compound	space group	system	functional	remark	γ_surf [J/m2]
ScGaAlN3	P3m1	(11-20) surface, 4.6 Å film	GGA-PBEsol	doubtful: it includes the strain energy of another functional's geometry	2.80